Relaxed structures from a DFT study of Ga on Al's site next to interstitial H in Al2O3 (R-3c)

They can include metastable forms and reference structures, such as a clean host or a free molecule. Learned potentials proposed many of the starting structures, and made any amorphous part.

A periodic cell (Al75GaHO114, charge -3), relaxed in HSE06:
191
Lattice="4.7596 10.9917 -4.3321 7.1393 -9.6178 -4.3321 -11.8989 -1.374 -4.3321" pbc="T T T"
Al -0.018 -0.007 -11.096
Al -0.022 -2.738 -10.592
Al -2.378 1.349 -10.592
Al 2.373 1.368 -10.599
O -3.117 -5.4 -9.76
O -0.905 -4.183 -9.843
O -3.098 -2.883 -9.799
O -0.714 -1.242 -9.799
O -3.327 0.001 -9.799
O 1.475 0 -9.76
O -0.685 1.307 -9.843
O 1.641 -2.859 -9.749
O 4.017 -1.259 -9.749
O 6.178 0.01 -9.72
O 4.016 1.267 -9.749
O -3.104 2.849 -9.749
O 1.653 2.841 -9.748
O -0.929 4.123 -9.745
O -3.135 5.355 -9.736
Al -4.757 -5.493 -8.898
Al 0 -5.482 -8.916
Al 2.376 -1.374 -8.898
Al 7.141 -1.371 -8.915
Al -4.758 2.744 -8.898
Al -0.012 2.741 -8.916
Al 4.753 2.747 -8.91
Al -2.433 6.844 -8.899
Al -2.38 -1.375 -8.729
Al -2.381 -4.137 -8.477
Al -4.772 0.008 -8.477
Al 0.014 0.006 -8.477
Al 9.519 -0.001 -8.537
Al -4.76 -8.243 -8.418
Al 2.367 -4.111 -8.409
Al 4.759 -0.002 -8.418
Al -2.383 4.104 -8.409
Al 2.367 4.08 -8.428
Al -4.767 8.252 -8.421
O -1.529 -2.752 -7.814
O -3.998 -1.423 -7.814
O -1.612 0.051 -7.814
O -3.824 -9.623 -7.598
O -6.417 -8.35 -7.592
O -1.666 -8.349 -7.587
O -4.037 -6.769 -7.578
O 0.724 -6.742 -7.581
O -6.221 -5.509 -7.584
O -1.464 -5.513 -7.599
O 3.299 -5.468 -7.554
O -4.039 -4.26 -7.604
O 0.728 -4.232 -7.58
O 5.496 -4.215 -7.582
O -6.408 -2.637 -7.58
O 3.122 -2.634 -7.584
O 7.866 -2.644 -7.596
O 0.949 -1.369 -7.604
O 5.68 -1.384 -7.592
O 10.445 -1.372 -7.623
O -6.421 -0.098 -7.599
O 3.121 -0.113 -7.578
O 7.869 -0.117 -7.623
O -4.049 1.505 -7.605
O 0.746 1.487 -7.599
O 5.486 1.499 -7.598
O 10.244 1.487 -7.623
O -1.459 2.746 -7.58
O 3.304 2.731 -7.587
O -6.222 2.758 -7.578
O 8.056 2.752 -7.596
O -4.039 4.02 -7.584
O 0.717 3.997 -7.581
O 5.485 4.01 -7.581
O 3.102 5.528 -7.578
O -6.401 5.61 -7.592
O -1.674 5.59 -7.554
O -3.858 6.866 -7.582
O -6.403 8.134 -7.596
O -1.695 8.117 -7.571
O -4.028 9.732 -7.581
O 0.913 6.83 -7.522
Al -4.666 -2.693 -6.779
Al -0.094 -2.696 -6.779
Al 9.523 -2.729 -6.764
Al -2.378 1.265 -6.779
Al 7.154 1.361 -6.764
Al -7.132 -6.883 -6.729
Al -2.39 -6.867 -6.738
Al 2.369 -6.853 -6.723
Al 4.767 -2.736 -6.729
Al -7.131 1.38 -6.738
Al 2.382 1.363 -6.738
Al -4.774 5.495 -6.729
Al -0.01 5.477 -6.723
Al 4.75 5.487 -6.735
Al -2.382 9.63 -6.735
H -2.38 -1.375 -6.594
Al -0.005 -5.473 -6.272
Al 4.773 -5.494 -6.256
Al -7.116 -1.382 -6.272
Al 7.16 -1.361 -6.26
Al -0.018 2.731 -6.272
Al 4.767 2.744 -6.267
Al -9.52 2.756 -6.267
Al -2.388 6.879 -6.256
Al 7.135 6.857 -6.256
Al 2.379 -9.617 -6.226
Al -4.774 -5.464 -6.243
Al 2.359 -1.403 -6.243
Al -4.724 2.744 -6.243
Al 2.379 6.868 -6.226
O 6.35 0.126 -5.511
O 4.029 -9.711 -5.432
O 1.639 -8.129 -5.4
O 6.439 -8.103 -5.388
O -0.918 -6.875 -5.428
O 3.842 -6.859 -5.41
O -3.116 -5.669 -5.407
O 1.65 -5.622 -5.408
O 6.421 -5.598 -5.416
O -5.612 -4.069 -5.401
O -0.739 -4.007 -5.426
O 4.069 -4.02 -5.403
O -3.498 -3.073 -5.378
O 1.57 -2.826 -5.401
O -8.073 -2.741 -5.408
O 6.224 -2.74 -5.417
O -10.238 -1.478 -5.399
O -5.48 -1.479 -5.426
O -0.35 -1.494 -5.379
O 4.033 -1.493 -5.413
O -7.874 0.11 -5.428
O 1.707 0.135 -5.407
O -3.292 0.443 -5.379
O -10.429 1.384 -5.417
O -5.73 1.41 -5.407
O -0.92 1.362 -5.426
O 3.852 1.384 -5.416
O -7.884 2.643 -5.416
O 1.653 2.641 -5.428
O 6.402 2.65 -5.428
O -3.097 2.772 -5.401
O -5.483 4.238 -5.413
O -0.716 4.239 -5.408
O 4.034 4.217 -5.417
O -3.313 5.532 -5.403
O 1.461 5.483 -5.399
O 6.22 5.481 -5.416
O 4.042 6.718 -5.388
O -0.741 6.755 -5.41
O 1.636 8.344 -5.432
O 6.418 8.346 -5.41
O 3.855 9.61 -5.432
Ga -2.38 -1.374 -5.141
Al 4.762 -8.248 -4.583
Al 2.429 -4.156 -4.567
Al -9.516 0.006 -4.577
Al 4.772 -0.008 -4.584
Al 2.384 4.115 -4.577
Al -2.375 4.181 -4.567
Al 4.756 8.243 -4.583
Al -2.374 -4.2 -4.536
Al -4.829 0.033 -4.536
Al 0.064 0.043 -4.536
Al 2.376 -6.881 -4.089
Al -4.815 -2.822 -4.097
Al 0.092 -2.76 -4.097
Al 4.776 -2.743 -4.077
Al -7.168 1.406 -4.096
Al 2.422 1.382 -4.096
Al -2.415 1.458 -4.098
Al 0.011 5.497 -4.089
Al 4.762 5.495 -4.086
O 3.122 2.869 -3.255
O 3.098 5.375 -3.266
O 3.122 -5.401 -3.25
O 0.957 -4.153 -3.239
O -1.525 -3.042 -3.158
O 3.135 -2.872 -3.222
O -4.252 -1.281 -3.158
O 0.768 -1.252 -3.19
O -6.283 0.044 -3.245
O 3.319 -0.004 -3.249
O -1.362 0.2 -3.158
O -4.06 1.29 -3.19
O 0.801 1.296 -3.245
O -1.642 2.904 -3.239
O 0.924 4.118 -3.249
Al -2.38 -1.374 -2.74
Al 2.4 -1.374 -2.391
Al 0.012 2.743 -2.403
Al 0.002 0 -1.894

A periodic cell (Al75GaHO114, charge -2, net moment 1 μB), relaxed in HSE06:
191
Lattice="4.7596 10.9917 -4.3321 7.1393 -9.6178 -4.3321 -11.8989 -1.374 -4.3321" pbc="T T T"
Al -0.014 -0.004 -11.081
Al -0.017 -2.737 -10.588
Al -2.381 1.354 -10.588
Al 2.374 1.37 -10.594
O -3.113 -5.394 -9.755
O -0.909 -4.162 -9.81
O -3.099 -2.873 -9.775
O -0.723 -1.247 -9.775
O -3.319 -0.002 -9.775
O 1.468 0.001 -9.755
O -0.701 1.294 -9.81
O 1.645 -2.858 -9.75
O 4.022 -1.258 -9.749
O 6.192 0.007 -9.731
O 4.021 1.265 -9.747
O 1.652 2.846 -9.746
O -3.107 2.853 -9.75
O -0.929 4.123 -9.747
O -3.129 5.365 -9.741
Al -4.757 -5.495 -8.901
Al 0.001 -5.487 -8.912
Al 2.378 -1.372 -8.901
Al 7.141 -1.371 -8.911
Al -4.76 2.745 -8.901
Al -0.008 2.745 -8.912
Al 4.756 2.745 -8.906
Al -2.419 6.854 -8.904
Al -2.38 -1.374 -8.758
Al -2.377 -4.129 -8.454
Al -4.767 0.001 -8.454
Al 0.005 0.006 -8.454
Al 9.519 0 -8.488
Al -4.761 -8.245 -8.42
Al 2.377 -4.115 -8.417
Al 4.761 -0.001 -8.42
Al -2.384 4.116 -8.417
Al 2.371 4.091 -8.426
Al -4.768 8.251 -8.422
O -1.555 -2.721 -7.732
O -3.959 -1.415 -7.732
O -1.626 0.013 -7.732
O -3.831 -9.622 -7.591
O -6.416 -8.354 -7.589
O -1.663 -8.352 -7.583
O -4.036 -6.768 -7.578
O 0.724 -6.749 -7.579
O -6.223 -5.509 -7.587
O -1.461 -5.509 -7.591
O 3.303 -5.478 -7.565
O -4.041 -4.259 -7.599
O 0.736 -4.239 -7.583
O 5.496 -4.222 -7.583
O -6.419 -2.639 -7.583
O 3.122 -2.635 -7.587
O 7.87 -2.638 -7.591
O 0.949 -1.37 -7.599
O 5.683 -1.38 -7.589
O 10.443 -1.372 -7.609
O -6.42 -0.102 -7.591
O 3.12 -0.112 -7.578
O 7.869 -0.114 -7.609
O -4.048 1.507 -7.599
O 0.742 1.489 -7.591
O 5.488 1.493 -7.591
O 10.245 1.486 -7.609
O 3.305 2.736 -7.583
O 8.059 2.747 -7.591
O -6.223 2.758 -7.578
O -1.456 2.757 -7.583
O -4.039 4.021 -7.587
O 0.723 4.002 -7.579
O 5.486 4.009 -7.58
O -6.407 5.612 -7.589
O -1.667 5.599 -7.565
O 3.104 5.552 -7.576
O -3.852 6.87 -7.583
O -6.41 8.135 -7.591
O -1.681 8.124 -7.575
O -4.031 9.732 -7.58
O 0.912 6.841 -7.536
Al -4.725 -2.731 -6.77
Al -0.032 -2.727 -6.77
Al -2.382 1.335 -6.77
Al -7.137 -6.881 -6.735
Al -2.388 -6.869 -6.737
Al 2.373 -6.857 -6.727
Al 4.767 -2.74 -6.735
Al 9.523 -2.734 -6.749
Al -7.134 1.381 -6.737
Al 2.383 1.366 -6.737
Al 7.149 1.364 -6.749
Al -4.77 5.499 -6.735
Al -0.008 5.483 -6.727
Al 4.755 5.488 -6.735
Al -2.384 9.626 -6.735
Al -0.005 -5.486 -6.265
Al 4.769 -5.496 -6.258
Al -7.128 -1.375 -6.265
Al 7.157 -1.365 -6.255
Al -0.007 2.739 -6.265
Al 4.766 2.745 -6.262
Al -9.52 2.755 -6.262
Al -2.384 6.878 -6.258
Al 7.134 6.862 -6.258
Al 2.376 -9.617 -6.24
Al -4.772 -5.48 -6.249
Al 2.372 -1.392 -6.249
Al -4.74 2.75 -6.249
Al 2.381 6.866 -6.24
Ga -2.38 -1.374 -5.777
O 6.369 0.12 -5.478
O 4.034 -9.723 -5.434
O 1.643 -8.132 -5.402
O 6.429 -8.114 -5.399
O -0.92 -6.876 -5.421
O 3.841 -6.864 -5.411
O -3.115 -5.655 -5.407
O 1.651 -5.621 -5.411
O 6.418 -5.602 -5.417
O -5.584 -4.052 -5.417
O -0.732 -4.013 -5.419
O 4.057 -4.018 -5.409
O -3.464 -3.009 -5.386
O 1.541 -2.81 -5.417
O -8.073 -2.741 -5.41
O 6.222 -2.744 -5.418
O -10.244 -1.479 -5.402
O -5.489 -1.481 -5.419
O -0.422 -1.495 -5.386
O 4.033 -1.492 -5.415
O -7.875 0.113 -5.421
O 1.695 0.13 -5.407
O -3.254 0.382 -5.386
O -10.434 1.381 -5.415
O -5.719 1.403 -5.407
O -0.918 1.372 -5.419
O 3.849 1.382 -5.414
O -7.881 2.642 -5.414
O 1.655 2.641 -5.421
O 6.405 2.645 -5.423
O -3.097 2.74 -5.417
O -5.485 4.239 -5.415
O -0.718 4.24 -5.41
O 4.033 4.223 -5.415
O -3.309 5.523 -5.409
O 1.461 5.489 -5.402
O 6.218 5.487 -5.417
O 4.037 6.733 -5.399
O -0.736 6.758 -5.411
O 6.414 8.349 -5.411
O 1.644 8.355 -5.434
O 3.841 9.611 -5.434
Al 4.762 -8.247 -4.579
Al 2.413 -4.148 -4.572
Al -9.519 0.004 -4.574
Al 4.767 -0.006 -4.58
Al 2.384 4.12 -4.574
Al -2.374 4.163 -4.572
Al 4.755 8.243 -4.579
Al -2.375 -4.183 -4.543
Al -4.815 0.026 -4.543
Al 0.05 0.035 -4.543
H -2.38 -1.374 -4.228
Al 2.378 -6.88 -4.089
Al -4.798 -2.796 -4.093
Al 0.061 -2.757 -4.093
Al 4.767 -2.749 -4.085
Al -7.162 1.397 -4.093
Al -2.402 1.431 -4.093
Al 2.411 1.382 -4.093
Al 0.01 5.499 -4.089
Al 4.76 5.498 -4.088
O 3.115 -5.397 -3.251
O 3.118 2.868 -3.251
O 3.102 5.38 -3.259
O 0.944 -4.143 -3.243
O -1.572 -2.985 -3.189
O 3.124 -2.869 -3.233
O -4.179 -1.269 -3.189
O 0.759 -1.256 -3.204
O -6.263 0.031 -3.244
O 3.312 -0.001 -3.247
O -1.389 0.131 -3.189
O -4.051 1.285 -3.204
O 0.779 1.286 -3.244
O -1.644 2.889 -3.243
O 0.924 4.121 -3.248
Al -2.38 -1.374 -2.574
Al 2.394 -1.374 -2.395
Al 0.009 2.748 -2.403
Al 0.003 0.003 -1.908

A periodic cell (Al75GaHO114, charge +1), relaxed in HSE06:
191
Lattice="4.7596 10.9917 -4.3321 7.1393 -9.6178 -4.3321 -11.8989 -1.374 -4.3321" pbc="T T T"
Al -0.008 -0.005 -11.072
Al -0.002 -2.746 -10.591
Al -2.376 1.376 -10.593
Al 2.359 1.37 -10.576
O -3.3 -0.003 -9.757
O 4.031 1.264 -9.759
O -3.108 2.862 -9.754
O -3.114 -5.377 -9.74
O -0.923 -4.122 -9.75
O -3.109 -2.858 -9.745
O 1.651 -2.864 -9.749
O -0.728 -1.264 -9.748
O 4.03 -1.265 -9.746
O 1.455 -0.005 -9.746
O 6.216 -0.009 -9.73
O -0.731 1.26 -9.746
O 1.641 2.862 -9.734
O -0.926 4.125 -9.746
O -3.109 5.387 -9.749
Al -4.767 -5.491 -8.898
Al 0.006 -5.486 -8.919
Al -2.373 -1.378 -8.907
Al 2.378 -1.378 -8.903
Al 7.144 -1.382 -8.896
Al -4.76 2.75 -8.938
Al -0.006 2.746 -8.902
Al 4.754 2.748 -8.903
Al -2.386 6.87 -8.903
Al -4.737 -0.003 -8.475
Al -4.767 -8.239 -8.42
Al -2.38 -4.124 -8.422
Al 2.387 -4.123 -8.421
Al 0.001 -0.002 -8.425
Al 4.759 -0.005 -8.415
Al 9.521 -0.003 -8.415
Al -2.371 4.127 -8.434
Al 2.373 4.119 -8.415
Al -4.761 8.246 -8.426
O -3.856 -9.628 -7.585
O -6.415 -8.354 -7.582
O -1.747 -8.357 -7.556
O -4.044 -6.75 -7.576
O 0.775 -6.745 -7.61
O -6.221 -5.486 -7.577
O -1.449 -5.512 -7.591
O 3.309 -5.498 -7.583
O -4.03 -4.23 -7.576
O 0.731 -4.239 -7.588
O 5.487 -4.232 -7.579
O -6.407 -2.611 -7.576
O -1.65 -2.64 -7.581
O 3.11 -2.636 -7.582
O 7.867 -2.636 -7.576
O -3.837 -1.365 -7.582
O 0.924 -1.377 -7.583
O 5.682 -1.375 -7.573
O 10.445 -1.373 -7.579
O -1.649 -0.118 -7.581
O 3.109 -0.111 -7.581
O 7.867 -0.114 -7.578
O -4.016 1.49 -7.6
O 0.725 1.483 -7.582
O 5.485 1.486 -7.585
O 10.244 1.486 -7.58
O -6.215 2.745 -7.578
O -1.459 2.749 -7.584
O 3.302 2.746 -7.583
O 8.06 2.75 -7.587
O -4.029 4.028 -7.597
O 0.725 4.009 -7.578
O 5.486 4.009 -7.584
O -6.41 5.608 -7.583
O -1.651 5.608 -7.581
O 3.11 5.602 -7.583
O -3.835 6.879 -7.582
O 0.927 6.859 -7.578
O -6.409 8.132 -7.582
O -1.649 8.126 -7.576
O -4.027 9.741 -7.591
O -6.375 -0.054 -7.536
Al -7.259 1.428 -6.795
Al 7.139 1.376 -6.76
Al -7.142 -6.866 -6.743
Al 2.406 -6.87 -6.728
Al -2.409 -6.848 -6.717
Al 0.005 -2.75 -6.741
Al -4.75 -2.741 -6.738
Al 4.759 -2.748 -6.736
Al 9.519 -2.741 -6.74
Al -2.363 1.367 -6.742
Al 2.375 1.373 -6.747
Al -4.762 5.522 -6.743
Al -0.001 5.491 -6.735
Al 4.76 5.498 -6.743
Al -2.388 9.593 -6.722
Al -4.77 -5.489 -6.255
Al 0.002 -5.49 -6.256
Al 4.764 -5.49 -6.254
Al -2.369 -1.382 -6.259
Al 2.379 -1.377 -6.259
Al 7.138 -1.374 -6.253
H -5.426 0.661 -6.279
Al -0.001 2.749 -6.26
Al 4.756 2.749 -6.262
Al -9.558 2.771 -6.261
Al -4.694 2.825 -6.317
Al -2.375 6.863 -6.254
Al 2.381 6.866 -6.254
Al 7.139 6.875 -6.261
Al 2.388 -9.628 -6.196
Al -7.138 -1.38 -6.249
O -5.512 1.287 -5.52
O -7.851 2.642 -5.455
O 4.038 -9.734 -5.403
O 1.648 -8.133 -5.417
O 6.41 -8.13 -5.418
O -0.92 -6.875 -5.43
O 3.839 -6.871 -5.417
O -3.112 -5.604 -5.414
O 1.653 -5.611 -5.419
O 6.409 -5.605 -5.411
O -5.492 -4.001 -5.413
O -0.728 -4.013 -5.419
O 4.032 -4.008 -5.415
O 1.459 -2.752 -5.419
O -8.06 -2.742 -5.414
O -3.302 -2.749 -5.411
O 6.214 -2.741 -5.407
O -10.249 -1.487 -5.423
O -5.476 -1.468 -5.4
O -0.724 -1.492 -5.416
O 4.028 -1.485 -5.413
O -7.875 0.128 -5.44
O -3.091 0.097 -5.401
O 1.652 0.11 -5.416
O 6.405 0.12 -5.41
O -10.445 1.379 -5.417
O -0.92 1.371 -5.416
O 3.843 1.378 -5.406
O -3.096 2.64 -5.423
O 1.647 2.634 -5.424
O 6.413 2.636 -5.426
O -5.48 4.224 -5.425
O -0.728 4.234 -5.414
O 4.03 4.232 -5.411
O -3.303 5.494 -5.418
O 1.455 5.497 -5.415
O 6.215 5.497 -5.42
O -0.728 6.757 -5.411
O 4.033 6.757 -5.415
O 1.658 8.351 -5.405
O 6.413 8.359 -5.416
O 3.841 9.618 -5.414
Al 4.765 -8.242 -4.57
Al -2.373 -4.123 -4.57
Al 2.382 -4.121 -4.575
Al -9.553 -0.009 -4.577
Al -0.001 -0.008 -4.575
Al 4.752 -0.006 -4.58
Al -2.373 4.126 -4.569
Al 2.366 4.126 -4.586
Al 4.763 8.245 -4.574
Al -4.665 -0.084 -4.454
Al 2.378 -6.864 -4.088
Al -4.759 -2.781 -4.084
Al 0.005 -2.75 -4.093
Al 4.759 -2.742 -4.089
Al -2.36 1.378 -4.091
Al 2.36 1.364 -4.11
Al -0.005 5.5 -4.089
Al 4.755 5.504 -4.097
Ga -7.202 1.344 -3.983
O 3.108 -5.38 -3.252
O 0.925 -4.122 -3.252
O 0.733 -1.261 -3.253
O 0.724 1.261 -3.252
O 3.056 2.866 -3.274
O -1.644 -2.867 -3.247
O 3.11 -2.853 -3.249
O -4.013 -1.301 -3.216
O -6.173 -0.047 -3.233
O -1.456 -0.005 -3.246
O 3.316 0.016 -3.249
O -4.019 1.245 -3.242
O -1.65 2.861 -3.249
O 0.91 4.129 -3.246
O 3.103 5.383 -3.249
Al -2.358 -1.388 -2.391
Al 2.381 -1.371 -2.411
Al -0.006 2.746 -2.406
Al -0.002 0.001 -1.93

A periodic cell (Al75GaHO114, net moment 1 μB), relaxed in HSE06:
191
Lattice="4.7596 10.9917 -4.3321 7.1393 -9.6178 -4.3321 -11.8989 -1.374 -4.3321" pbc="T T T"
Al -0.012 -0.008 -11.076
Al -0.007 -2.746 -10.588
Al -2.381 1.373 -10.594
Al 2.348 1.374 -10.584
O 1.65 -2.852 -9.753
O -3.304 -0.013 -9.769
O 4.026 1.258 -9.756
O -3.112 2.859 -9.752
O -3.121 -5.375 -9.75
O -0.931 -4.11 -9.747
O -3.114 -2.857 -9.746
O -0.732 -1.261 -9.748
O 4.028 -1.277 -9.742
O 1.45 -0.003 -9.746
O 6.221 -0.034 -9.69
O -0.738 1.26 -9.744
O 1.631 2.863 -9.72
O -0.93 4.122 -9.746
O -3.11 5.384 -9.743
Al -4.765 -5.496 -8.901
Al -0.014 -5.499 -8.911
Al -2.379 -1.377 -8.905
Al 2.375 -1.372 -8.899
Al 7.147 -1.396 -8.888
Al -4.77 2.739 -8.935
Al -0.01 2.747 -8.899
Al 4.75 2.748 -8.906
Al -2.386 6.869 -8.902
Al -4.763 -0.026 -8.501
Al -4.76 -8.248 -8.421
Al -2.385 -4.121 -8.425
Al 2.369 -4.116 -8.41
Al -0.002 0.003 -8.427
Al 4.765 -0.01 -8.41
Al 9.519 -0.006 -8.42
Al -2.376 4.125 -8.433
Al 2.371 4.117 -8.417
Al -4.763 8.251 -8.431
Ga -0.023 -8.254 -8.161
O -3.871 -9.642 -7.588
O -6.416 -8.357 -7.582
O -4.053 -6.749 -7.575
O -6.225 -5.491 -7.576
O -1.466 -5.496 -7.585
O 3.317 -5.484 -7.576
O -4.036 -4.231 -7.578
O 0.719 -4.172 -7.587
O 5.491 -4.232 -7.577
O -6.409 -2.633 -7.58
O -1.662 -2.63 -7.579
O 3.106 -2.632 -7.579
O 7.865 -2.64 -7.577
O -3.847 -1.366 -7.586
O 0.922 -1.36 -7.581
O 5.679 -1.386 -7.566
O 10.442 -1.372 -7.58
O -6.407 -0.103 -7.607
O -1.651 -0.116 -7.583
O 3.109 -0.112 -7.583
O 7.871 -0.121 -7.578
O -3.994 1.47 -7.638
O 0.72 1.485 -7.579
O 5.484 1.486 -7.588
O 10.239 1.483 -7.582
O -6.197 2.742 -7.587
O -1.461 2.749 -7.584
O 3.299 2.746 -7.584
O 8.058 2.75 -7.591
O -4.029 4.034 -7.592
O 0.722 4.01 -7.574
O 5.483 4.009 -7.581
O -6.414 5.605 -7.58
O -1.653 5.596 -7.576
O 3.108 5.602 -7.582
O -3.839 6.877 -7.583
O 0.926 6.858 -7.578
O -6.413 8.127 -7.582
O -1.649 8.096 -7.568
O -4.027 9.733 -7.588
O -1.804 -8.36 -7.536
O 0.795 -6.58 -7.516
Al 7.138 1.37 -6.772
Al -7.141 -6.87 -6.74
Al 2.406 -6.855 -6.718
Al -2.414 -6.84 -6.717
Al 4.755 -2.751 -6.732
Al -4.759 -2.745 -6.735
Al -0.005 -2.725 -6.74
Al 9.519 -2.745 -6.74
Al -7.213 1.383 -6.706
Al -2.36 1.368 -6.744
Al 2.373 1.373 -6.742
Al -4.766 5.535 -6.738
Al 0 5.49 -6.734
Al 4.759 5.497 -6.738
Al -2.395 9.56 -6.709
H -4.976 0.829 -6.427
Al -4.774 -5.491 -6.257
Al 4.765 -5.489 -6.254
Al -7.145 -1.385 -6.272
Al -2.382 -1.379 -6.257
Al 2.379 -1.372 -6.254
Al 7.135 -1.383 -6.254
Al -0.001 2.75 -6.256
Al 4.752 2.747 -6.263
Al -9.539 2.767 -6.273
Al -4.713 2.866 -6.306
Al -2.373 6.85 -6.254
Al 2.381 6.862 -6.253
Al 7.139 6.871 -6.253
Al 2.379 -9.655 -6.196
Al 0.016 -5.461 -6.241
O -5.448 1.24 -5.667
O -7.935 0.066 -5.528
O -7.874 2.719 -5.528
O 4.034 -9.736 -5.406
O 1.645 -8.132 -5.418
O 6.404 -8.133 -5.42
O -0.926 -6.867 -5.423
O 3.839 -6.869 -5.416
O -3.119 -5.603 -5.411
O 1.664 -5.589 -5.374
O 6.405 -5.608 -5.412
O -5.493 -4.013 -5.41
O -0.731 -4 -5.409
O 4.033 -4.007 -5.41
O -8.064 -2.756 -5.42
O -3.303 -2.755 -5.418
O 1.457 -2.739 -5.406
O 6.214 -2.749 -5.407
O -10.258 -1.495 -5.42
O -5.486 -1.493 -5.405
O -0.731 -1.483 -5.416
O 4.03 -1.489 -5.418
O -3.102 0.099 -5.405
O 1.644 0.114 -5.422
O 6.401 0.107 -5.431
O -10.452 1.38 -5.42
O -0.928 1.374 -5.417
O 3.832 1.373 -5.427
O -3.105 2.647 -5.431
O 1.645 2.635 -5.424
O 6.412 2.63 -5.44
O -5.487 4.246 -5.413
O -0.732 4.23 -5.411
O 4.033 4.232 -5.419
O -3.307 5.495 -5.414
O 1.452 5.49 -5.42
O 6.216 5.494 -5.418
O -0.728 6.747 -5.408
O 4.034 6.756 -5.417
O 1.659 8.344 -5.404
O 6.409 8.353 -5.414
O 3.838 9.615 -5.415
Al 4.76 -8.243 -4.572
Al -2.378 -4.123 -4.567
Al 2.385 -4.109 -4.56
Al -9.52 -0.001 -4.599
Al -0.002 -0.001 -4.572
Al 4.748 0.002 -4.579
Al -2.378 4.127 -4.565
Al 2.377 4.121 -4.582
Al 4.76 8.24 -4.573
Al -4.728 -0.074 -4.468
Al 2.373 -6.856 -4.084
Al -4.76 -2.774 -4.084
Al 0.003 -2.749 -4.09
Al 4.76 -2.744 -4.089
Al -2.382 1.372 -4.092
Al 2.373 1.371 -4.099
Al -0.001 5.491 -4.089
Al 4.755 5.49 -4.088
O 3.293 -0.023 -3.287
O -4.042 1.254 -3.253
O 0.725 1.261 -3.252
O -1.656 2.857 -3.251
O 3.084 2.869 -3.279
O 0.91 4.123 -3.25
O 3.086 5.403 -3.284
O 3.112 -5.382 -3.237
O 0.924 -4.118 -3.241
O -1.642 -2.871 -3.245
O 3.109 -2.86 -3.247
O -3.981 -1.31 -3.236
O 0.723 -1.262 -3.25
O -6.114 -0.18 -3.162
O -1.458 -0.001 -3.246
Al -2.356 -1.39 -2.399
Al 2.376 -1.374 -2.413
Al -0.004 2.746 -2.406
Al -0.002 0.001 -1.927
